Calculated properties

* CoNi₂InSb in P-6m2, #187, uniaxial [1-100] strain of +1.5%: r2SCAN electronic DOS in a window of about ±0.2 eV centered on the Fermi energy 0.855 states/eV per atom, energy relative to the unstrained structure 1.272 meV per atom, applied uniaxial stress (σ > 0 for tension) 1.888 GPa